Crystal, System, Theory, Remark, Result
a-InGeTe (atomic ratio In:Ge:Te = 15:23:62), -, r2SCAN+rVV10, a learned potential made the glass, harmonic heat capacity (100 K) 0.178 J/(g K); harmonic heat capacity (150 K) 0.199 J/(g K); harmonic heat capacity (200 K) 0.208 J/(g K); harmonic heat capacity (250 K) 0.212 J/(g K); harmonic heat capacity (300 K) 0.215 J/(g K); harmonic heat capacity (400 K) 0.217 J/(g K)
"a-Al–Hf–O (23 at.% Al, 14.1 at.% Hf and 62.8 at.% O)", -, r2SCAN+rVV10, a learned potential made the glass; this method failed its lab check; its conductivities tend to be low, Allen-Feldman thermal conductivity (100 K) 0.375 W/(m K); Allen-Feldman thermal conductivity (150 K) 0.575 W/(m K); Allen-Feldman thermal conductivity (200 K) 0.738 W/(m K); Allen-Feldman thermal conductivity (250 K) 0.861 W/(m K); Allen-Feldman thermal conductivity (400 K) 1.07 W/(m K); Allen-Feldman thermal conductivity (500 K) 1.14 W/(m K)
a-GeAsTeSe (atomic ratio Ge:As:Te:Se = 15:27:15:43), -, r2SCAN+rVV10, a learned potential made the glass; its conductivities tend to be high, Cahill-Pohl minimum thermal conductivity at 300 K 0.26 W/(m K); Cahill-Pohl minimum thermal conductivity at high temperature 0.27 W/(m K); longitudinal speed of sound 2.24 km/s; transverse speed of sound 1.22 km/s
amorphous Si83Zr17 oxide, -, r2SCAN+rVV10, a learned potential made the glass; this method failed its lab check; its conductivities tend to be low, Allen-Feldman thermal conductivity (100 K) 0.433 W/(m K); Allen-Feldman thermal conductivity (150 K) 0.589 W/(m K); Allen-Feldman thermal conductivity (200 K) 0.694 W/(m K); Allen-Feldman thermal conductivity (250 K) 0.770 W/(m K); Allen-Feldman thermal conductivity (400 K) 0.907 W/(m K); Allen-Feldman thermal conductivity (500 K) 0.956 W/(m K)
"a-Ta–Hf–O (25.6 at.% Ta, 3.5 at.% Hf and 70.9 at.% O)", -, r2SCAN with HSE06's shift, a learned potential made the glass, calculated Tauc gap 4.666 eV; refractive index at 633 nm 2.101
a-PTeS (atomic ratio P:Te:S = 15:50:35), -, r2SCAN+rVV10, a learned potential made the glass; this method failed its lab check; its conductivities tend to be low, Allen-Feldman thermal conductivity (600 K) 0.135 W/(m K)
a-Al₂O₃, "substitutional As impurity at the O site (As_O), ⟨…⟩ over sites", DFT-HSE06, this method failed its lab check; a learned potential made the glass, transition level above valence band (+1/0) 3.08 eV; transition level below conduction band (+1/0) 2.38 eV; transition level above valence band (0/-1) 3.27 eV; transition level below conduction band (0/-1) 2.20 eV; transition level above valence band (+1/-1) 3.17 eV; transition level below conduction band (+1/-1) 2.29 eV
"a-Sn–Ga–In–O (17.9 at.% Sn, 14.6 at.% Ga, 4 at.% In and 63.6 at.% O)", -, r2SCAN+rVV10, a learned potential made the glass, harmonic heat capacity (100 K) 0.168 J/(g K); harmonic heat capacity (150 K) 0.252 J/(g K); harmonic heat capacity (200 K) 0.319 J/(g K); harmonic heat capacity (250 K) 0.369 J/(g K); harmonic heat capacity (300 K) 0.406 J/(g K); harmonic heat capacity (400 K) 0.454 J/(g K)